First-principles data

C₁₃H₁₅FN₂O₂ (C2/c, monoclinic) by r2SCAN+rVV10 => conduction-band density-of-states effective mass 7.9 m0, N_C (300 K) 5.6e+20 cm⁻³, E_CB2 − E_CB1 0.31 eV, hole mass 9.2 m0, hole density-of-states effective mass 6.3 m0, hole effective density of states (Nv) at 300 K 3.9e+20 cm⁻³
ScAgZn₄ (P6/mmm, hexagonal) by r2SCAN => mean Sc Bader volume 11.5 Å³, mean Ag Bader volume 19.4 Å³, mean Zn Bader volume 16.4 Å³
PbInVCl₆ (P312, trigonal) by r2SCAN+U+rVV10 => valence-band hole effective mass within the ab plane 4.6 m0, hole effective mass along c 0.84 m0
C6H22N4OS3Sn (P-1), 119Sn Mössbauer spectrum by r2SCAN+rVV10 => Sn IS vs. CaSnO₃ or SnO₂ 1.31 mm/s, quadrupole splitting (QS) at the Sn site 1.28 mm/s, V_zz(Sn) -13.7 ×10²¹ V/m², EFG asymmetry (Sn) 0.88
Na₃Tl₃FeBr₈ (C2/m, monoclinic) by r2SCAN+U+rVV10 => conduction-band density-of-states effective mass 11 m0, N_C (300 K) 8.9e+20 cm⁻³, energy of the next same-spin conduction band above the lowest conduction band 0.12 eV, hole mass 1.2 m0, hole density-of-states effective mass 1.4 m0, hole effective density of states (Nv) at 300 K 4.4e+19 cm⁻³
Ag3Au3Sn2 (C2/m) by r2SCAN => 450 nm reflectance 68 %, 550 nm reflectance 70 %, 633 nm reflectance 69 %, 650 nm reflectance 70 %
SrPtIn₃ (I4mm, tetragonal) by r2SCAN => minimum Pt–In interatomic distance 2.64 angstrom, minimum Sr–In interatomic distance 3.51 angstrom
Ti3Cu4Si4 (Immm) by r2SCAN => relative change in magnetic moment per unit volumetric strain, (dM/M)/(dV/V) 3.35, bulk modulus of elasticity 154 GPa